Calculations on (CO)_Se in free-standing monolayer 2H-WSe₂ with rev-vdW-DF2 (remark: such values missed their lab check) yield a transition level above valence band (+1/0) of -0.25 eV, a transition level below conduction band (+1/0) of 1.85 eV, a transition level relative to the vacuum level (+1/0) of -5.56 eV, a transition level above valence band (0/-1) of 0.97 eV, a transition level below conduction band (0/-1) of 0.63 eV and a transition level relative to the vacuum level (0/-1) of -4.34 eV.
With G0W0 from r2SCAN + r2SCAN relaxation energies, we obtain for the manganese interstitial (Mnᵢ) in polar orthorhombic ZrO₂ (remark: a lower state may be missing; less sure for a partly filled d or f shell; the carriers may be the host's own; a charge may not be stable; the host's gap may be too narrow; not converged with the cell's size; not checked against measurements) a transition level above valence band (-2/-3) of 5.14 eV.
With HSE06, we obtain for Ti atom adsorbed on the surface of a freestanding 1T-ZrS₂ monolayer (remark: such values missed their lab check) a transition level above valence band (+2/+1) of 1.13 eV, a transition level below conduction band (+2/+1) of 0.92 eV, a transition level relative to the vacuum level (+2/+1) of -5.98 eV, a transition level above valence band (+1/0) of 1.64 eV, a transition level below conduction band (+1/0) of 0.41 eV and a transition level relative to the vacuum level (+1/0) of -5.46 eV.
With dielectric-dependent range-separated hybrid r2SCAN, we obtain for iridium atom replacing molybdenum in a free-standing 2H-MoTe₂ monolayer (remark: a charge is only barely stable; such values missed their lab check) a transition level above valence band (+2/+1) of 0.06 eV, a transition level below conduction band (+2/+1) of 1.85 eV and a transition level relative to the vacuum level (+2/+1) of -5.34 eV.
With G0W0 from r2SCAN + r2SCAN relaxation energies, we obtain for the arsenic interstitial (Asᵢ) in cubic BN (remark: a lower state may be missing; not converged with the cell's size; an unsure finite-size correction; the host's gap may be too narrow; the guest may have taken a host atom's site; a doubtful quasiparticle; not checked against measurements) a transition level above valence band (+3/+1) of 1.91 eV.
Calculations on a vacancy of S beside a vacancy of S across the layer in free-standing monolayer 2H-MoS2 with dielectric-dependent range-separated hybrid r2SCAN (remark: such values missed their lab check) yield a transition level above valence band (+1/0) of 0.16 eV, a transition level below conduction band (+1/0) of 2.60 eV, a transition level relative to the vacuum level (+1/0) of -6.50 eV, a transition level above valence band (0/-1) of 2.02 eV, a transition level below conduction band (0/-1) of 0.73 eV and a transition level relative to the vacuum level (0/-1) of -4.64 eV.
With HSE06, we obtain for a niobium-for-tantalum substitution (Nb_Ta) in B-Ta₂O₅ (remark: less sure for a partly filled d or f shell; the host's gap is unsure) a transition level above valence band (0/-1) of 4.34 eV and a transition level below conduction band (0/-1) of 0.42 eV.
With r2SCAN+rVV10 on r2SCAN geometries, we obtain for amorphous Al₃O₃N with one added In atom (most stable site in each amorphous cell, cell-averaged) (remark: not checked against measurements; a learned potential made the glass; charge or spin leaves the guest in some cells) a transition level above valence band (+1/0) of 3.61 eV.
Calculations on the nitrogen interstitial (Nᵢ) in wurtzite ZnO (net magnetization 2 μB (q = +1), 1 μB (q = 0)) with DD-r2SCAN yield a transition level above valence band (+1/0) of 2.46 eV and a transition level below conduction band (+1/0) of 0.88 eV.
With r2SCAN with HSE06 band edges, we obtain for an yttrium-for-carbon substitution (Y_C) in 3C-SiC [F-43m] (remark: a charge may not be stable; less sure for a partly filled d or f shell; this method missed its lab check) a transition level above valence band (+2/+1) of 1.74 eV, a transition level below conduction band (+2/+1) of 0.48 eV, a transition level above valence band (+1/0) of 1.76 eV and a transition level below conduction band (+1/0) of 0.46 eV.
With DD-r2SCAN, we obtain for a nitrogen vacancy (V_N) in β-Si₃N₄ (at the N site with 3 Si neighbors (average distance 1.73 Å), spin moment 1 μB in the +2 charge state and 0 μB in the +1 charge state) (remark: one charge is never the lowest (negative U)) a transition level above valence band (+2/+1) of 0.74 eV and a transition level below conduction band (+2/+1) of 6.21 eV.
With rev-vdW-DF2, we obtain for Ge_S defect in a free-standing 1T-HfS₂ monolayer (remark: such values missed their lab check) a transition level above valence band (0/-1) of 1.19 eV, a transition level below conduction band (0/-1) of 0.03 eV, a transition level relative to the vacuum level (0/-1) of -5.33 eV, a transition level above valence band (-1/-2) of 1.49 eV, a transition level below conduction band (-1/-2) of -0.27 eV and a transition level relative to the vacuum level (-1/-2) of -5.03 eV.